- 4H-silicon carbide, substitutional Ir impurity at the C site (IrC), polytype 4H, site C(k), defect charge -1, Ir off-site after relaxation, defect density 1e20 cm^-3, scattering by free carriers excluded, direction-averaged: PBEsol (partly with r²SCAN force constants) + T-matrix and Boltzmann transport (remark: the same calculation in r2SCAN missed its lab check on dopants that give free carriers; the defect's scattering is probably a little low; from a small supercell, whose images affect the defect strongly) 300 K lattice thermal conductivity with phonon MFPs boundary-limited to 20 nm 22.5 W/m·K, 300 K lattice thermal conductivity with phonon MFPs boundary-limited to 100 nm 43.0 W/m·K, 300 K lattice thermal conductivity with phonon MFPs boundary-limited to 1000 nm 61.5 W/m·K